crystal, symmetry, functional, remark, theoretical widest gap in the density of states around EF [eV], theoretical ε(lowest unoccupied) − ε(highest occupied) [eV], highest spin moment of any atom [μ_B]
rhombohedral Ba₂RuAlO₆, R3̄m, DFT-HSE06, not the ground state, 2.034, 2.034, 1.783